* MoF5/SiH4/H2 thermal ALD of MoSi2 on Mo/Si-terminated tetragonal MoSi2(110), doses: 10 Pa for 2 s then 100 Pa for 10 s then 100 Pa for 10 s, with 5 s purges: a mean-field microkinetic model on optB88-vdW//rev-vdW-DF2 (worse than guessing on published processes) (remark: this model missed its lab check; growth from the precursor alone may be false; some by-products' volatility is assumed; self-limited growth; the amount may depend on the film's assumed reach) net growth per cycle of molybdenum at a deposition temperature of 300 °C 6.3 atoms/nm², net growth per cycle of silicon at a deposition temperature of 300 °C 13 atoms/nm², net growth per cycle of molybdenum at a deposition temperature of 400 °C 15 atoms/nm², net growth per cycle of silicon at a deposition temperature of 400 °C 30 atoms/nm²
* Mo thermal ALD on Mo(111) with MoF6 as the precursor and CH3OH as the co-reactant, doses: 10 Pa for 2 s then 100 Pa for 10 s, with 5 s purges: a mean-field microkinetic model on r²SCAN+rVV10//rev-vdW-DF2 (worse than guessing on published processes) (remark: this model missed its lab check; saturation is unsure, as dense layers rebuild the surface; etching, with solid C favoured; that may be false, as this functional puts deposition too far uphill) net growth per cycle of molybdenum at a deposition temperature of 300 °C -1.9 atoms/nm², net growth per cycle of molybdenum at a deposition temperature of 400 °C -0.48 atoms/nm²